Computed values

According to GGA-PBEsol, Ruddlesden-Popper Sr2TiO4 with 1 La for Sr and 1 Sc for Ti in 4 formula units (lowest arrangement found, stress-free, space group P1, the ideal Ruddlesden-Popper cell's axes a ≤ b) (remark: the same calculation in PBEsol on the r2SCAN+rVV10 structure missed its lab check) has an optical dielectric constant along the a axis of 4.92, a high-frequency relative permittivity ε<sub>∞</sub> in the b direction of 4.95 and an ε<sub>∞</sub> along c of 4.74.

At the PBEsol on r²SCAN+rVV10 geometries level, a rutile TiO<sub>2</sub> supercell (12 formula units) containing 1 oxygen vacancy and 1 Be substituting for Ti (most stable configuration found, cell and ions fully relaxed, P1 symmetry, ideal rutile axes (a ≤ b)) (remark: this method missed its lab check) shows an optical dielectric constant along the a axis of 6.39, a high-frequency relative permittivity ε<sub>∞</sub> in the b direction of 6.34 and an ε<sub>∞</sub> along c of 7.52.

According to PBEsol on r²SCAN+rVV10 geometries, TiO<sub>2</sub> with a rutile-type crystal structure ((001) thin film with 50% of the strain needed to lattice-match RuO<sub>2</sub>, P42/mnm structure, referred to ideal rutile axes a ≤ b) (remark: this method missed its lab check) has an optical dielectric constant along the a axis of 7.54, a high-frequency relative permittivity ε<sub>∞</sub> in the b direction of 7.54 and an ε<sub>∞</sub> along c of 8.76.

At the GGA-PBEsol level, a (110) superlattice of rock-salt MgO and BeO (2 and 2 cation planes in turn, stress-free, space group P1, pseudocubic axes a ≤ b) (remark: the same calculation in PBEsol on the r2SCAN+rVV10 structure missed its lab check; the rock-salt cell is probably only metastable) shows an optical dielectric constant along the a axis of 3.13, a high-frequency relative permittivity ε<sub>∞</sub> in the b direction of 3.12 and an ε<sub>∞</sub> along c of 3.12.